Calculated properties

Formula, System, Functional, Remark, Quadrupole coupling C_Q of ¹⁷O [MHz], Field-gradient asymmetry η
low-density non-crystalline InGaZnO4 (mass density 5.24 g/cm³), "O atom (bonded to 1 In, 1 Ga and 1 Zn; 3.00 Å from the defect) at interstitial H (charge +1; as a hydroxyl; nearest metals Ga at 2.5 Å, Ga at 2.6 Å, Zn at 2.6 Å, In at 2.7 Å and Ga at 2.9 Å)", DFT (r2SCAN), such values missed their lab check; a learned potential made the glass, -4.59, 0.75